Calculated properties

Calculations on Sm3AgN (Pm-3m) with r²SCAN (remark: 4f levels left out) yield a calculated band-gap energy of 0.00 eV.
With DD-RSH-CAM with spin-orbit coupling, we obtain for orthorhombic ordered Sr₀.₅Ca₀.₅HfO₃ (Imm2) a calculated DD-RSH-CAM E_g(min. direct) − E_g(fundamental) of 0.02 eV.